Compound, System, Method, Remark, Stretching force constant between O and Ge (the 2 nearest Ge among the neighbors of O and of its starting site) [eV/Å²], Stretching force constant between O and Ge (the 3rd to 4th nearest Ge among the neighbors of O and of its starting site) [eV/Å²]
Ge-I, "O substitutional, -1 charge state, spin 1/2, O relaxed to an interstitial-like position next to its vacated site", DFT-r2SCAN, "rough, as an atom is too loosely held to be harmonic", 12.6, 0.2